Simulation summary

rev-vdW-DF2 gives the band of the Ge-H stretch of GeH2 bonded to two Si (4 modes per cell) at the reacting site before the step H* + H* → H2(g) (with one atom from each of two neighbouring top atoms that aren't dimerised (GeH-H and GeH-H); each site atom also has an outer H) on Si(001)-(2×1):H surface (cell area 2.4 nm²) (remark: not checked against measurements) an infrared intensity (per cell, field normal to the surface) of 36 km/mol.